Computed values

1. the reaction HCOOH* → CHOH* + O* on Ru(0001) precovered with 1.3 dmpd per nm², 1.59 nm² cell, dmpd: 2,4-dimethylpentadienyl: r2SCAN+rVV10//rev-vdW-DF2 (remark: the same calculation in rev-vdW-DF2 missed its lab check on clean surfaces' barriers; any barrier to entering the layer is left out) apparent activation barrier, referenced to the gas-phase reactant -0.29 eV
2. rupture of the Ge–H bond in GeH(GeH₃)₂-H (a cluster representing germanium) on reaction with NH₂O⁻ in aqueous medium, 1 M etchant, 3 more waters treated explicitly, associative channel: LC-ωPBE-D3(BJ)/SMD//B3LYP-D4 (remark: this method missed its lab check; no saddle was found, so a constrained structure stands in for it) relative Gibbs energy of TS1 (Ge-O formation, 25 °C, separated reactants taken as zero) 75.9 kJ mol⁻¹
3. sinoite (Si₂N₂O), Co-for-Si substitution, charge +1, spin 3, about C1 symmetry, nucleus: Si with 1 O at 1.61 Å and 3 N at 1.71 to 1.76 Å, 3.22 Å from the atom with the most spin, mean of 2 alike: PBEsol on HSE06 geometries (remark: not a gapped ground state in this method) atomic spin population (Voronoi partitioning) 0.014 electrons
4. rhombohedral BaTiO₃, Ta at an interstitial site: G₀W₀@r2SCAN + r2SCAN relaxation energies (remark: a lower state may be missing; spin-orbit coupling matters here, and is left out; less sure for a partly filled d or f shell; an unsure finite-size correction; the host's gap is unsure; the guest may have taken a host atom's site; not converged with the cell's size; not checked against measurements) charge-state transition level (5+/4+) referenced to the VBM 1.67 eV